Sr2Ga2S5 (Pbca) was studied in r²SCAN, where its d_NN(Ga–S) equals 2.23 Å and its d_NN(Sr–S) equals 2.96 Å. BiCoSe2 (No. 166) was studied in r²SCAN, where its reflectivity (450 nm) equals 51 %, its reflectivity (550 nm) equals 52 %, its reflectivity (633 nm) equals 51 % and its reflectivity (650 nm) equals 52 %. YIn3S6 (No. 11) was studied in r²SCAN, where its mean Bader basin volume V_Bader of Y equals 14.4 Å^3, its mean Bader basin volume V_Bader of In equals 15.4 Å^3 and its mean Bader basin volume V_Bader of S equals 26.1 Å^3. BaNpTcO6 (No. 149) was studied in r²SCAN, where its effective mass of electrons equals 13.00 m_0. MgRhGa4 (No. 51) was studied in r²SCAN, where its formation energy equals -0.4 eV atom⁻¹. WRuIr2 (No. 40) was studied in r²SCAN, where its average volume per atom equals 14 A^3/atom. Within r²SCAN, the 151Eu Mössbauer resonance in Ra2Eu(BO3)2 (No. 12) is found to have a Eu Mössbauer isomer shift with respect to EuF3 of -12.4 mm/s, a quadrupolar coupling constant at the Eu nucleus of -12.97 mm/s, a zz component of the Eu electric-field-gradient tensor in its principal axis system of -10.3 ×10²¹ V/m² and an asymmetry parameter η of the Eu EFG tensor of 0.38. Am2O(PO4)2 (No. 64) was studied in r²SCAN, where its mean Bader basin volume V_Bader of Am equals 15.7 Å^3, its mean Bader basin volume V_Bader of P equals 2.8 Å^3 and its mean Bader basin volume V_Bader of O equals 16.6 Å^3. Within HSE, Fr2MgZn3F12 (No. 166) is found to have a maximum magnitude of the atomic-sphere moment μ(Zn) of 0.21 Bohr magnetons and a maximum magnitude of the atomic-sphere moment μ(F) of 0.14 Bohr magnetons. KLiSnS2 (C2/m) was studied in r²SCAN+rVV10 shifted to the HSE06 gap, where its real part of the refractive index for E ∥ a at 589 nm equals 2.28, its n_b(589 nm) equals 2.40 and its refractive index n for 589 nm light polarised normal to (001) equals 2.42. Within r²SCAN, Sc2SbP (No. 166) is found to have a Sc 3d partial density of states at the Fermi level per eV per Sc atom of 0.23, a Sb 5s partial density of states at the Fermi level per eV per Sb atom of 0.001, a Sb 5p partial density of states at the Fermi level per eV per Sb atom of 0.17 and a P 3p partial density of states at the Fermi level per eV per P atom of 0.057. Within r²SCAN, SrCu4Sn2 (No. 140) is found to have a calculated bandgap of 0.0 eV. Within r²SCAN+rVV10, RbCuMgTe2 (No. 67) is found to have an effective mass of electrons of 0.44 m_0. Within r²SCAN, ScNiSn (P-62m) is found to have a bulk modulus B of 115 GPa. Within r²SCAN, TiV2Ru (No. 71) is found to have a 3d-projected electron count per Ti site in the occupied bands of 2.9, a barycentre of the filled part of the Ti 3d band referenced to the Fermi energy of -2.12 eV, a 3d-projected electron count per V site in the occupied bands of 3.9, a barycentre of the filled part of the V 3d band referenced to the Fermi energy of -1.54 eV, a 4d-projected electron count per Ru site in the occupied bands of 7.4 and a barycentre of the filled part of the Ru 4d band referenced to the Fermi energy of -3.10 eV. Within r²SCAN, CuScTiS4 (No. 74) is found to have a lightness in the CIE L*a*b* color space of 67, a CIELAB a* (+ red, − green) of 0.00, a colour coordinate b* of 13 and a C*_ab of 13.